Calculated properties

At the Meep, on r2SCAN level, α-Sr2VO4 (space group I4/mmm) shows a wire-grid extinction ratio (ER) at λ = 193 nm of 19.0 dB and a WGP transmittance at 193 nm of 39 %.
At the DFT (r2SCAN) level, AgZn₃ (space group P6₃/mmc, hexagonal) shows a heat of formation of -0.03 eV/atom.
At the DFT (r2SCAN) level, Sc₃Ir₂Cu (space group P3̄m1, trigonal) shows a second-highest principal plasma energy divided by the highest of 0.95, a solar absorptance αs (flat surface) of 42 %, a light transmittance τv of a layer of thickness 10 nm under daylight illumination of 36 %, a −ε′/ε″ (633 nm) of 0.47, a reflectance at 633 nm of 58 % and a difference in reflectivity between polarization directions at a wavelength of 633 nm of 1 points.
At the r2SCAN+rVV10 level, Ba3(BO3)P (space group P63/mmc) shows a highest principal lattice thermal conductivity (LTC) at 300 K from an r2SCAN phonon BTE calculation of 2.15 W/(m·K).
At the r2SCAN+rVV10 level, Cu₉S₅ (space group R3̄m, rhombohedral) shows a mass per unit volume of 5.99 g/cc, a decomposition energy (negative if stable) of 71 meV atom⁻¹, a cohesive energy (E_coh) of 3.92 eV/atom and a N(EF) of 0.33 per eV per atom. Experimentally, Cu9S5 (digenite, Fm-3m) has a density of 5.715 g/cm³ (X-ray cell).
At the r2SCANh level, Y₃In₅O₁₂ (space group Ia3̄d, cubic) shows a high-frequency dielectric constant of 3.95, a lowest zone-center optical phonon frequency of 62 cm⁻¹ and a highest zone-centre phonon wavenumber with the longitudinal-optical (LO) correction of 701 cm⁻¹.
According to DFT (r2SCAN), the (0 1 1) face of Tl₃TaO₄ (space group Imm2, orthorhombic) (remark: perhaps lowered by a distortion) has a surface energy γ of 0.42 J m-2.
According to linear response in r2SCAN, Ti₂Ga₃Al (space group Cmmm, orthorhombic) has an electron-phonon coupling constant of 0.23.
According to r2SCANh, langasite-type Sr₃Al₃TaSi₂O₁₄ has a heat of formation of -3.34 eV/atom.
At the r2SCAN, of the electrons alone, at long wavelengths level, pyrochlore Cd₂Ta₂O₇ shows a birefringence magnitude of 0.000 and a refractive index of 2.270.
At the DFT (r2SCAN) level, PrRu₂Al₁₀ (space group Cmcm, orthorhombic) shows a G-modulus of 78 GPa and a Young's modulus of 193 GPa.
At the r2SCAN+rVV10 level, Sc₅In₂Bi₂ (space group Cmce, orthorhombic) shows a second-highest principal plasma energy divided by the highest of 0.93, a solar absorptance αs (flat surface) of 51 %, a light transmittance τv of a layer of thickness 200 nm under daylight illumination of 0.00 %, a −ε′/ε″ (555 nm) of 0.00, a reflectance at 555 nm of 41 % and a difference in reflectivity between polarization directions at a wavelength of 555 nm of 8 points.